Simulation summary

compound, space group, case, theory, remark, result
"O vacancy near the SiO2/Si0.75Ge0.25(001) interface, Si0.75Ge0.25 coherently strained to Si", -, "5.7 Å into the amorphous SiO2 from interface 1, total charge 0, reaction: Si-Si + HCl → Si-Cl + H-Si", r2SCAN meta-GGA, "one path at one site in one model; an end point may not be fully relaxed; may include a change elsewhere in the stack; more than one step, with one saddle converged; not checked against measurements", reverse energy barrier 2.67 eV
a shorted capacitor of tetragonal (P4mm) PbZr0.5Ti0.5O3 (001) between Rh-ended RhAl(001) electrodes, -, "17 cation planes thick, ending in (Zr,Ti)O2, ordered alloy, CsCl-type RhAl strained to fit the film, abrupt single-domain model", PBEsol on r²SCAN+rVV10 geometries, "not checked against measurements; the electrode is strained by up to 5.2%; carriers spilled into the film in r2SCAN+rVV10, so barriers and fields reflect a pinned band edge, not the interface", electric field in the film perpendicular to the interfaces (positive in the polarisation direction) -3.9 MV/cm
clean α-Al2O3(0001) surface, -, "one impact of a neutral 25 eV Ar atom, incident along the normal, on a line that passes 0.74 Å from O 0.1 Å below the top and 1.36 Å from Al at the top, slab at 0 K, at the moment of the greatest force on the projectile", r²SCAN molecular dynamics, "the total energy wasn't well conserved; one trajectory, not a mean", kinetic energy of the projectile 10.05 eV
(Si_MoV_S) pair in suspended monolayer 2H-MoS2, -, -, HSE06 hybrid DFT, "such sites, shapes and spins missed their lab check", "spin magnetic moment per supercell, charge state -1 1 μB; dNN(Si–S), q = -1 2.19 Å; QB(Si) at q = -1 2.35 e; dNN(Si–S), q = -2 2.21 Å; QB(Si) at q = -2 2.46 e"
Pt, No. 225, "self-supporting film (orientation (111), thickness 0.68 nm), 3-atomic-layer slab, ordered H adsorption on the top side at a coverage of 7.5 × 10¹⁴ atoms/cm², conduction along [1-21] at 300 K", DFT (PBEsol), not checked against measurements, ballistic conductance per unit width G/W 13.8 G₀/nm; Sharvin conductance per unit cross section GSh/A 1.57 ×10¹⁵ S/m²; ratio of ballistic conductance per cross-sectional area to that of the bulk 0.726; ratio of electrical conductivity to that of the bulk for a common constant relaxation time 0.630; ballistic conductance relative to the clean film along the same crystal direction 0.869
dissociation of adsorbed CH3CH(CH3)O into adsorbed CH3CHCH3 and O on the N/Ti-terminated TiN(100) surface, -, -, rev-vdW-DF2, not checked against measurements, "surface reaction energy ΔE, each adsorbate in its own cell 0.35 eV"
monoclinic ZrO2, -, "silicon replacing zirconium neighboring fluorine replacing oxygen (Si_Zr–F_O), charge 0, spin 1/2, on the O site with 4 Zr at a mean 2.21 Å, about C1 symmetry, nucleus: O with 1 Si at 1.68 Å and 2 Zr at 2.15 Å, 1.68 Å from the atom with the most spin", PBEsol on HSE06 geometries, this charge is never the stable one, ¹⁷O Fermi contact term -25.2 MHz; ¹⁷O anisotropic HFCC A_aniso (A∥ = A_iso + 2A_aniso) -7.48 MHz; electric quadrupole interaction constant eQV_zz/h of O-17 2.08 MHz; spin density integrated over the atom's Voronoi cell 0.046 electrons
"(Mg, W) co-doped monoclinic ZrO2 (P21/c) with 3.12% Mg and 3.12% W on the cation sites", -, "cell and ions relaxed to zero stress, single Zr30MgWO64 SQS cell", DFT-LDA, not checked against measurements, ΔE vs. Pca2_1 -38.0 meV per formula unit
"InGaZnO4 (amorphous, quench rate = 3 K/ps)", -, O atom (of those within 4 Å) whose 1s level changes most at an O vacancy (charge +2), r²SCAN with a full core hole, such values missed their lab check; a learned potential made the glass; some sites aren't minima in HSE06; some sites include a lasting rearrangement of the glass, "mean O K-edge absorption onset over 38 sites (cross-section threshold 0.25 Mb, 1 eV broadening, calibrated to the measured ZnO peak) 531.78 eV; O K-edge onset (σ = 0.25 Mb, 1 eV broadening, calibrated to expt. ZnO peak, min. of 38 sites) 530.17 eV; maximum O K-edge absorption onset over 38 sites (cross-section threshold 0.25 Mb, 1 eV broadening, calibrated to the measured ZnO peak) 532.61 eV; standard deviation (1σ) of the O K-edge absorption onset over 38 sites 0.56 eV; O K-edge absorption onset averaged over the 4 sites bonded to 2 In and 2 Ga (0.25 Mb threshold, 1 eV broadening, calibrated to the measured ZnO peak) 532.29 eV; photon energy at which the O K-edge absorption cross-section rises to 0.25 Mb (mean of the 5 sites where the absorber is bonded to 2 In, 1 Ga and 1 Zn, 1 eV broadening, calibrated on the experimental ZnO peak) 531.96 eV"
amorphous Ga-Zn-O with Ga:Zn = 1:2, -, "O atom (bonded to 4 Zn; 3.38 Å from the defect) at interstitial H (charge -1; as H on metal; nearest metals Zn at 1.6 Å, Zn at 1.7 Å, Zn at 2.3 Å, Zn at 2.5 Å and Ga at 2.9 Å)", HSE06 on r²SCAN geometries, such values missed their lab check; a learned potential made the glass; usually not the lowest form at this charge, C_Q(¹⁷O) 4.00 MHz
(101)-oriented α-cristobalite SiO2 with a single-silanol surface concentration of 4.9 × 10¹⁴ cm⁻², -, "N atom (in C6H18N3Zr; bonded to 2 C and Zr; one of 2 alike) of the adsorbed product of the step O-Zr(NEtMe)3* + NH3 → O-Zr(NH2)(NEtMe)2* + HNEtMe (earlier: Zr(NEtMe)4 binds at O-H and loses NEtMe as HNEtMe), adsorption density 0.61 nm⁻²", r²SCAN ΔSCF on r²SCAN+rVV10 geometries, not checked against measurements; the product may have lower forms, N 1s binding energy shift relative to N bonded to 2 C and Zr in gas-phase TEMAZ 0.20 eV; initial-state part of the N 1s shift (relative to N bonded to 2 C and Zr in gaseous Zr(NEtMe)4) 0.66 eV; final-state (screening) part of the N 1s shift (relative to N bonded to 2 C and Zr in gaseous Zr(NEtMe)4) -0.46 eV
a Ge vacancy near the interface of GeO2 on Ge(001), -, "0.1 Å into the amorphous GeO2 from interface 2, at a site bonded to 1 Ge + 3 O", HSE06 hybrid DFT, one site in one model; one charge is only metastable; includes a wider rearrangement of the stack; not converged with the cell's size; this method missed its lab check, Fermi energy relative to the Ge VBM at which charge states +2 and 0 are equally stable -0.54 eV; (+2/0) charge transition level below the CBM of Ge 1.20 eV; defect level (+2/0) above EV of a-GeO2 2.63 eV; E_CBM(a-GeO2) − ε(+2/0) 2.55 eV
zinc telluride ZnTe, No. 216, "under uniaxial tension along [100], all other stress components relaxed", r2SCAN meta-GGA, -, lateral strain ε_lat normal to the plane containing the load axis and [010] at 15% longitudinal tensile strain -4.1 %; lateral strain ε_lat normal to the plane containing the load axis and [010] at 17.5% longitudinal tensile strain -4.6 %; lateral strain ε_lat normal to the plane containing the load axis and [010] at 20% longitudinal tensile strain -5.0 %; lateral strain ε_lat normal to the plane containing the load axis and [010] at 22.5% longitudinal tensile strain -5.4 %; lateral strain ε_lat normal to the plane containing the load axis and [010] at 25% longitudinal tensile strain -5.7 %; lateral strain ε_lat normal to the plane containing the load axis and [010] at 27.5% longitudinal tensile strain -6.0 %
non-crystalline In–Ga–Zn oxide with [In]:[Ga]:[Zn] = 4:2:3, -, "O atom (bonded to 1 In, 1 Ga and 1 Zn; 3.34 Å from the defect) at an O vacancy (charge +2; the missing O was bonded to 2 In, 1 Ga and 1 Zn; nearest metals In at 2.1 Å, Zn at 2.3 Å, Ga at 2.5 Å, In at 2.7 Å and In at 3.4 Å)", LAK on r²SCAN geometries, "such values missed their lab check; a learned potential made the glass; the sign means little, as η is near 1", C_Q(¹⁷O) -4.97 MHz
magnesium oxide MgO, -, "interstitial argon atom (Ar_i), most stable configuration on the diffusion path", DFT (PBEsol), a rival form or path lies close; not checked against measurements, defect relaxation volume for q = 0 34.3 Å3
aluminum nitride AlN, -, "platinum replacing aluminum (Pt_Al), total magnetization (μB): 1 for q = +2, 2 for q = +1", r2SCAN meta-GGA, such energies were too low in their lab check, vertical emission energy for recombination of a conduction band electron with the defect in charge state +2 4.04 eV; vertical absorption energy for exciting a valence band electron to the defect at charge +2 0.87 eV